Computed values

[one-shot HSE06 on r2SCAN+rVV10 orbitals and geometries] a free-standing (10-10) film of 6 cation layers cut from wurtzite (P63mc) AlN, 3×2 cell, bare, doped with 1 Sc for Al per 92 Å² cell, dopants in the middle layers (remark: not checked against measurements): solution energy (taking up rock-salt ScN and giving off wurtzite AlN) = 1.237 eV per Sc
[PBEsol on r2SCAN+rVV10 geometries] a free-standing (100) film of 6 cation layers cut from β (C2/m) Ga2O3, indexed on a 12.2 × 3.0 × 5.8 Å cell, 2×1 cell, bare, doped with 1 Sc for Ga per 35 Å² cell, dopants in the second cation layer (remark: not checked against measurements): solution energy (taking up bixbyite Sc2O3 and giving off β-Ga2O3) = 0.267 eV per Sc, change on doping in the vacuum-level step (face near the dopants minus far face) = -0.17 eV